| Crystal | Space group | experiment | Theory | Result |
|---|---|---|---|---|
| NbZnGaAl | I-4m2 | - | DFT (r2SCAN) | mean atomic volume 16 Å³/atom |
| thallium tungsten oxide Tl2WO4 | P-1, no. 2 | - | r²SCAN+rVV10 | mean atomic volume 19 Å³/atom |
| GeSi2 | I41/amd, no. 141 | - | DFT (r2SCAN) | crystallographic density D_x 3.41 g/cm^3; formation energy ΔE_cp relative to the most competing phases 9 meV per atom; cohesive energy E_c 4.40 eV/atom |
| Mn2O3 | C2/c | Mn2O3 (phase not stated): density 4.89 g/cm³ (298 K); Mn2O3 (ζ, perovskite, P-1): band gap 0.45 eV (direct) | hybrid DFT (HSE06) | theoretical direct gap E_g^dir 2.81 eV; crystallographic density D_x 5.09 g/cm^3; formation energy ΔE_cp relative to the most competing phases 34 meV per atom |